First-principles data

Formula & Case & Theory & Remark & IAO atomic charge of oxygen in the electronic ground state [e] \\
\hline
amorphous HfO2 on amorphous SiO2 & O atom (bonded to 3 Hf at 2.04 to 2.09 Å; 2.2 Å from the defect's centre; 5.2 Å into the amorphous HfO2 from the interface) at an O vacancy (charge +1; spin moment 1 μB; 5.5 Å into the amorphous HfO2 from the interface) in a stack & DFT-HSE06 & one small model of the interface & -0.76 \\
HfO2/SiO2 on Si(001) (model 2) & O atom (bonded to 2 Si at 1.59 to 1.63 Å with an angle of 147°; 3.0 Å into the amorphous SiO2 from the SiO2/HfO2 interface nearest the channel's lower face) in a stack & DFT-HSE06 & one small model of the interface & -0.91 \\
SiO$_{2}$/GaN structure with polar interfaces & O atom (bonded to 1 Si at 1.56 Å and 1 Ga at 1.78 Å with an angle of 143°; 5.1 Å from the defect's centre; 1.7 Å into the amorphous SiO2 from the interface at the N face (000-1) of GaN) at interstitial H (charge -1; 3.7 Å into the amorphous SiO2 from the interface at the N face (000-1) of GaN) in a stack & DFT-HSE06 & one small model of the interface & -0.88 \\
orthorhombic Hf0.5Zr0.5O2(100) on amorphous SiO2 & O atom (bonded to 2 Zr at 2.06 to 2.23 Å and 2 Hf at 2.26 to 2.35 Å; 2.2 Å from the defect's centre; 2.4 Å into the orthorhombic Hf0.5Zr0.5O2 from the interface) at an O vacancy (charge +1; spin moment 1 μB; 3.0 Å into the orthorhombic Hf0.5Zr0.5O2 from the interface) in a stack & DFT-HSE06 & one small model of the interface; the alloy is an ordered stand-in & -0.81 \\